Simulation summary

We ran DFT-r2SCAN on an O atom (neighbours Ga at 1.83 Å (which has 3 O), Zn at 1.96 Å (4 O), In at 2.02 Å (5 O); 3.1 Å from the defect) at an O vacancy (charge +1; the missing O was bonded to 1 In, 1 Ga and 1 Zn; nearest metals Ga at 1.9 Å, Zn at 2.3 Å, In at 2.5 Å, Zn at 3.2 Å and In at 3.4 Å) in amorphous InGaZnO4 (remark: not checked against measurements; a learned potential made the glass; it may ionize in a larger cell; this form is never the stable one in HSE06) and found that its ¹⁷O isotropic hyperfine coupling constant is -58.2 MHz, its smallest-magnitude ¹⁷O A-tensor principal component is -52.9 MHz, its intermediate-magnitude principal value of the ¹⁷O hyperfine tensor is -53.0 MHz and its ¹⁷O hyperfine coupling Azz (largest-magnitude principal value) is -68.6 MHz.